First-principles data

OFR2 predicts that Hf2 S1 Se5 Sn1 (P3m1, #156) has an effective mass of electrons of 0.45 m0.